DFT results

HfNaRbF6 (F-43m) by r2SCAN meta-GGA → E_form -3.7 eV per atom